formula & system & functional & remark & result \\
\hline
interstitial hydrogen in amorphous indium gallium zinc oxide (In:Ga:Zn = 1:2:1) & site-averaged & HSE06 (relaxed in HSE06) & a learned potential made the glass; not checked against measurements; only 14 of 32 sites gave a value; in r2SCAN it would probably ionise first at some sites; a larger cell would probably lower r2SCAN's barrier at some sites & easiest single-hop barrier for conversion of metal-bound hydrogen to hydroxyl, charge state -1 1.19 eV \\
molecule of H$_2$ occupying an interstice in an amorphous oxide of In and Ga in the atomic ratio 1:2 & mean of void-adjacent sites & HISS & a learned potential made the glass; not checked against measurements & lowest activation energy E$_a$ for single-step conversion of H$_2$ to an M–H/OH pair at net charge 0 0.82 eV; lowest single-hop migration barrier of H$_2$ in charge state 0 1.03 eV \\
interstitial H$_2$ in an amorphous In–Ga–Zn oxide with atomic ratio In:Ga:Zn = 1:3:6 & mean of void-adjacent sites & DFT-HSE06 & a learned potential made the glass; not checked against measurements & lowest activation energy E$_a$ for single-step conversion of H$_2$ to an M–H/OH pair at net charge 0 0.51 eV; lowest single-hop migration barrier of H$_2$ in charge state 0 0.96 eV \\
interstitial H$_2$ in an amorphous In–Ga–Zn oxide with atomic ratio In:Ga:Zn = 3:1:2 & mean of void-adjacent sites & DFT-HSE06 & a learned potential made the glass; not checked against measurements & lowest activation energy E$_a$ for single-step conversion of H$_2$ to an M–H/OH pair at net charge 0 0.57 eV; lowest single-hop migration barrier of H$_2$ in charge state 0 0.95 eV \\
interstitial H in non-crystalline In-Zn oxide of metal ratio In:Zn = 1:3 & site-averaged & DD-PBE0 & a learned potential made the glass; not checked against measurements; in r2SCAN it would probably ionise first at some sites; a larger cell would probably lower r2SCAN's barrier at some sites & lowest elementary-step migration energy of metal-bound H to another metal, charge -1 0.69 eV \\
interstitial hydrogen in amorphous indium gallium zinc oxide (In:Ga:Zn = 10:1:1) & averaged over 6 sites with the hydroxyl O coordinated by 2 In and 1 Zn & DFT-HSE06 & a learned potential made the glass; not checked against measurements & lowest single-hop barrier, charge +1, proton hopping to another O 0.75 eV \\
interstitial hydrogen in amorphous indium gallium zinc oxide (In:Ga:Zn = 2:3:1) & site-averaged & DFT-r2SCAN & a learned potential made the glass; not checked against measurements & lowest single-hop barrier, charge +1, proton hopping to another O 0.62 eV \\
interstitial molecular H$_2$ in amorphous InGaZnO$_4$ quenched at 3 K/ps & mean of void-adjacent sites & DFT-HSE06 & a learned potential made the glass; not checked against measurements & lowest activation energy E$_a$ for single-step conversion of H$_2$ to an M–H/OH pair at net charge 0 0.61 eV; lowest single-hop migration barrier of H$_2$ in charge state 0 0.81 eV \\
O vacancy binding two H atoms in amorphous In-Zn-O (In:Zn = 2:1) & site-averaged & HSE06 (relaxed in HSE06) & a learned potential made the glass; not checked against measurements; in r2SCAN it would probably ionise first at some sites & lowest elementary-step migration energy of metal-bound H to another metal, charge 0 0.92 eV \\
interstitial H in non-crystalline In-Zn oxide of metal ratio In:Zn = 1:5 & averaged over 9 sites, each with 2 Zn neighbours & DFT-HSE06 & a learned potential made the glass; not checked against measurements; in r2SCAN it would probably ionise first at some sites; a larger cell would probably lower r2SCAN's barrier at some sites & lowest elementary-step migration energy of metal-bound H to another metal, charge -1 0.91 eV \\
interstitial hydrogen in amorphous indium gallium zinc oxide (In:Ga:Zn = 1:3:2) & averaged over 4 sites, each with 2 Zn neighbours & DFT-HSE06 & a learned potential made the glass; not checked against measurements; in r2SCAN it would probably ionise first at some sites & lowest elementary-step migration energy of metal-bound H to another metal, charge -1 0.72 eV \\
an O vacancy in amorphous Ga-Zn oxide (Ga:Zn = 2:1) & mean over 7 sites with 3 Ga around the O site & DFT-HSE06 & a learned potential made the glass; not checked against measurements; in r2SCAN it would probably ionise first at most sites; a larger cell would probably lower r2SCAN's barrier at some sites & lowest one-hop vacancy diffusion barrier, q = 0 1.68 eV \\
doubly H-occupied O vacancy in amorphous indium gallium zinc oxide (In:Ga:Zn = 1:4:1) & site-averaged & HISS & a learned potential made the glass; not checked against measurements & lowest elementary-step migration energy of metal-bound H to another metal, charge 0 1.00 eV; lowest single-step E$_a$ (2 M–H → M–H + O–H, q = 0) 1.34 eV; lowest activation energy E$_a$ for forming H$_2$ from two metal–hydrogen bonds in one step (charge 0) 1.71 eV \\
H_O (one H on an O site) in amorphous In-Ga-Zn oxide with In:Ga:Zn = 3:1:1 & site-averaged & HSE06 (relaxed in HSE06) & a learned potential made the glass; not checked against measurements; in r2SCAN it would probably ionise first at some sites & easiest single-hop barrier for conversion of metal-bound hydrogen to hydroxyl, charge state +1 1.14 eV; lowest elementary-step migration energy of metal-bound H to another metal, charge +1 1.39 eV \\
substitutional H on an O site in amorphous gallium zinc oxide (Ga/Zn = 1/1) & mean over 4 sites with 2 Ga and 2 Zn nearby & DFT-HSE06 & a learned potential made the glass; not checked against measurements & easiest single-hop barrier for conversion of metal-bound hydrogen to hydroxyl, charge state +1 1.63 eV; lowest elementary-step migration energy of metal-bound H to another metal, charge +1 1.80 eV \\
interstitial hydrogen in amorphous indium gallium zinc oxide (In:Ga:Zn = 2:1:1) & site-averaged & DFT-HSE06 & a learned potential made the glass; not checked against measurements; in r2SCAN it would probably ionise first at some sites & lowest elementary-step migration energy of metal-bound H to another metal, charge -1 0.82 eV \\